r²SCAN predicts that the (11-20) surface of MgZn4S3Te2 (R3m) (6.0 Å film) has an electron affinity (EA) of 3.2 eV. HSE06 gives a nanosheet of SnTeS4 an electron affinity (EA) of 4.9 eV. HSE06 gives a BaAuSbSe3(010) slab (P2_1/m, monoclinic) (4.1 Å thick layer) an electron affinity (EA) of 4.2 eV. rVV10 gives a nanosheet of Bi2STeI2 (Pm, monoclinic) (number of layers: 1) (remark: doubtful) an electron affinity (EA) of 4.9 eV. r²SCAN predicts that a neutral Se-on-In antisite (site 7 of 8) in a sheet of In8Te2Se3S3 (32-atom cell) (remark: doubtful: the cell, or its vacuum, may be too small for this result) has an electron affinity (EA) of 4.5 eV. GGA-PBEsol gives a thin film exposing the (110) face of Fr2Se (ca. 15 Å thick, outermost francium exchanged for potassium) an electron affinity (EA) of 2.4 eV. HSE06 predicts that the (010) surface of CaTiF6 (calcium hexafluorotitanate) (C2/m, monoclinic) (11.6 Å thick layer) has an electron affinity (EA) of 4.2 eV. HISS gives a Sn2OFBr(110) slab (Cmme, orthorhombic) (5.1 Å thick layer) an electron affinity (EA) of 2.3 eV. GGA-PBEsol predicts that a ZrMoO4(110) slab (I4_1/amd, tetragonal) (7.0 Å thick layer) has an electron affinity (EA) of 3.2 eV. GGA-PBEsol predicts that a CdZn2O3(100) slab (I-4m2, tetragonal) (5.0 Å thick layer) has an electron affinity (EA) of 4.7 eV. HSE03 gives an Al5P2Sb3(11-20) slab (R3m, rhombohedral) (6.2 Å thick layer) an electron affinity (EA) of 4.9 eV. r²SCAN gives the (11-20) surface of CaNiO3 (R-3c) (5.3 Å film) an electron affinity (EA) of 5.8 eV. vdW-DF2 gives a Zr2N2O(110) slab (C2/m, monoclinic) (11.7 Å thick layer) an electron affinity (EA) of 3.6 eV. GGA-PBEsol gives the (110) surface of Gd2Ge2O7 (gadolinium pyrogermanate) (C2/m, monoclinic) (5.5 Å thick layer) an electron affinity (EA) of 3.6 eV. HSE06 gives a RbKS(110) slab (Pnma, orthorhombic) (10.6 Å thick layer) an electron affinity (EA) of 1.1 eV. N12-SX predicts that the Sb(Bi) defect (site 1 of 2) in a sheet of SnGeBi4Te8 (dopant: Sb, 12.5%) has an electron affinity (EA) of 4.0 eV. LDA gives a Pb4SnSe5(100) slab (C2/m, monoclinic) (12.4 Å thick layer) an electron affinity (EA) of 4.1 eV. GGA-PBEsol predicts that a MgZnO2(100) slab (P-4m2, tetragonal) (4.9 Å thick layer) has an electron affinity (EA) of 3.6 eV. HSE06@PBE predicts that a nanosheet of Sn3Se2S4 (P-1, triclinic) (2L) has an electron affinity (EA) of 5.0 eV. HSE06 predicts that the (100) surface of AlB2PAs2 (Imm2) (7.0 Å film) has an electron affinity (EA) of 4.6 eV. HSE06 predicts that a nanosheet of BeTlSbCl6 (P3, trigonal) (number of layers: 1) (remark: doubtful) has an electron affinity (EA) of 1.5 eV. TASK predicts that the (100) surface of HfAsP (P4/nmm) (3.6 Å film) has an electron affinity (EA) of 4.3 eV. GGA-PBEsol gives an InAlAsSb(11-20) slab (R3m, rhombohedral) (8.6 Å thick layer) an electron affinity (EA) of 4.1 eV. HSE06 gives the (010) surface of Na2ZnPH (P21/m) (9.9 Å film) an electron affinity (EA) of 2.0 eV. HISS predicts that a K3H2F(100) slab (Immm, orthorhombic) (7.7 Å thick layer) has an electron affinity (EA) of 0.6 eV. GGA-PBEsol predicts that a LuInO3(001) slab (Pnma, orthorhombic) (10.8 Å thick layer) has an electron affinity (EA) of 4.3 eV. r²SCAN predicts that a nanosheet of SnSe2 (tin diselenide) (R-3m, rhombohedral) (3L) has an electron affinity (EA) of 5.4 eV. Experimentally, SnSe2 (P-3m1) has an electron affinity of 5.18 eV (n-type). GGA-PBEsol predicts that a nanosheet of Zr3TiS4Se4 has an electron affinity (EA) of 5.4 eV. BEEF-vdW gives a Ga3AlP2Sb2(11-20) slab (R3m, rhombohedral) (4.1 Å thick layer) an electron affinity (EA) of 3.8 eV. LDA predicts that a MgAgCl3(10-11) slab (R-3, rhombohedral) (10.7 Å thick layer) has an electron affinity (EA) of 4.4 eV. HSE06 predicts that the (010) surface of RbO2 (rubidium superoxide) (C2/c, monoclinic) (4.5 Å thick layer) (remark: doubtful) has an electron affinity (EA) of 3.4 eV. HSE06 gives the (100) surface of In2GaAs2Sb (I-4m2) (4.3 Å film) an electron affinity (EA) of 3.8 eV.